First-principles data

1. WTi₂O₆ (space group C2/m): r2SCAN+U density of states effective mass for electrons 0.87 mₑ, N_c at 300 K 2e+19 cm⁻³, energy separation to the next conduction band of the same spin 0.78 eV, energy separation to the opposite-spin conduction band minimum 0.45 eV, effective hole mass 0.82 mₑ, density of states effective mass of holes 0.54 mₑ
2. AlInF₄ (space group P4/mmm): DFT-r2SCAN density of states effective mass for electrons 1.3 mₑ, N_c at 300 K 3.6e+19 cm⁻³, splitting between the lowest and second-lowest conduction bands 2.30 eV, effective hole mass 2.7 mₑ, density of states effective mass of holes 13 mₑ, effective valence band density of states (300 K) 1.1e+21 cm⁻³
3. C₄H₈B₈N₂ (space group C2/c): r2SCAN+rVV10 density of states effective mass for electrons 9.1 mₑ, N_c at 300 K 6.9e+20 cm⁻³, splitting between the lowest and second-lowest conduction bands 0.00 eV, effective hole mass 2.2 mₑ, density of states effective mass of holes 2.8 mₑ, effective valence band density of states (300 K) 1.2e+20 cm⁻³
4. Ag₂Se₂O₇ (space group P2₁/c): DFT-r2SCAN density of states effective mass for electrons 0.43 mₑ, N_c at 300 K 7e+18 cm⁻³, splitting between the lowest and second-lowest conduction bands 1.13 eV, effective hole mass 2.5 mₑ, density of states effective mass of holes 3.3 mₑ, effective valence band density of states (300 K) 1.5e+20 cm⁻³
5. CoFe(PO4)F (space group Cc): r2SCAN+U density of states effective mass for electrons 32 mₑ, N_c at 300 K 4.5e+21 cm⁻³, energy separation to the next conduction band of the same spin 0.05 eV, density of states effective mass of holes 33 mₑ, effective valence band density of states (300 K) 4.8e+21 cm⁻³, splitting between the top valence band and the next same-spin band 0.06 eV
6. V₅BiO₁₀ (space group P1): r2SCAN+U density of states effective mass for electrons 5.7 mₑ, N_c at 300 K 3.4e+20 cm⁻³, energy separation to the next conduction band of the same spin 0.01 eV, energy separation to the opposite-spin conduction band minimum 0.97 eV, effective hole mass 3.8 mₑ, density of states effective mass of holes 1.8 mₑ
7. CsTlSe₂O₈ (space group R3̄): DFT-r2SCAN density of states effective mass for electrons 0.74 mₑ, N_c at 300 K 1.6e+19 cm⁻³, splitting between the lowest and second-lowest conduction bands 2.39 eV, effective hole mass 5.4 mₑ, density of states effective mass of holes 8.2 mₑ, effective valence band density of states (300 K) 5.9e+20 cm⁻³
8. Zn₂Te₂O₇ (space group P1): DFT-r2SCAN density of states effective mass for electrons 1.5 mₑ, N_c at 300 K 4.4e+19 cm⁻³, splitting between the lowest and second-lowest conduction bands 1.45 eV, effective hole mass 6.7 mₑ, density of states effective mass of holes 8.3 mₑ, effective valence band density of states (300 K) 6e+20 cm⁻³
9. C10H9NO4 (space group P-1): r2SCAN+rVV10 density of states effective mass for electrons 10 mₑ, N_c at 300 K 8e+20 cm⁻³, splitting between the lowest and second-lowest conduction bands 0.01 eV, effective hole mass 2.8 mₑ, density of states effective mass of holes 4.7 mₑ, effective valence band density of states (300 K) 2.5e+20 cm⁻³
10. HgC₄N₂H₄Cl₂ (space group Imma): r2SCAN+rVV10 density of states effective mass for electrons 5.5 mₑ, N_c at 300 K 3.2e+20 cm⁻³, splitting between the lowest and second-lowest conduction bands 0.49 eV, effective hole mass 1.9 mₑ, density of states effective mass of holes 4.8 mₑ, effective valence band density of states (300 K) 2.6e+20 cm⁻³
11. beta-AlNa₃F₆ (space group Immm): DFT-r2SCAN density of states effective mass for electrons 0.59 mₑ, N_c at 300 K 1.1e+19 cm⁻³, splitting between the lowest and second-lowest conduction bands 4.28 eV, effective hole mass 4.8 mₑ, density of states effective mass of holes 12 mₑ, effective valence band density of states (300 K) 1.1e+21 cm⁻³
12. K3Tl3SnO8 (space group R-3m): DFT-r2SCAN density of states effective mass for electrons 0.36 mₑ, N_c at 300 K 5.4e+18 cm⁻³, splitting between the lowest and second-lowest conduction bands 2.33 eV, effective hole mass 2.2 mₑ, density of states effective mass of holes 2.5 mₑ, effective valence band density of states (300 K) 9.8e+19 cm⁻³